strontium scandium vanadium oxide Sr2ScVO6 [Fm-3m]; r2SCAN; total magnetic moment per atom 0.00 μB per atom
FeCo2Ni2Al3 intermetallic [Fmmm]; r2SCAN; atomic volume 11.6 A^3/atom
I2O6Ra [C2/c]; PBE; atomic volume 20.9 A^3/atom
ZrReB [Pmma]; r2SCAN; density ρ 11.61 g/cm3; E_hull (compound itself excluded from the hull) 231 meV atom⁻¹; atomization energy per atom 6.98 eV per atom; DOS at the Fermi level 0.55 per eV per atom
barium zinc nitride Ba2ZnN2 [I4/mmm]; r2SCAN; density ρ 5.43 g/cm3; E_hull (compound itself excluded from the hull) -68 meV atom⁻¹; atomization energy per atom 3.64 eV per atom
Mg2VPt3 intermetallic [P4/mmm]; r2SCAN; largest atom-resolved magnetic moment 1.68 μ_B; saturation magnetic polarisation Js 0.00 T; magnitude of the spin polarisation P at the Fermi energy 0.0 %; E(lowest non-FM order) − E(FM) -69.9 meV per magnetic atom
rhombohedral NbO6Pb2Sc [R3]; r2SCAN+rVV10; density ρ 8.01 g/cm3; E_hull (compound itself excluded from the hull) 1 meV atom⁻¹; atomization energy per atom 6.01 eV per atom
LaLu3S6 [P21/m]; r2SCAN; density ρ 6.20 g/cm3; E_hull (compound itself excluded from the hull) -2 meV atom⁻¹; atomization energy per atom 5.85 eV per atom
K4EuSi2Te6 [R3]; PBE; density ρ 3.82 g/cm3; E_hull (compound itself excluded from the hull) 12 meV atom⁻¹; atomization energy per atom 3.10 eV per atom
GeTe4Y4 [P-3m1]; r2SCAN+rVV10; total magnetic moment per atom 0.00 μB per atom
ClF3O2 [Imm2]; r2SCAN+rVV10; formation energy -0.27 eV per atom
K2BaSrSb2 [P-6m2]; r2SCAN; electronic dielectric permittivity εel (r2SCAN meta-GGA) 7.43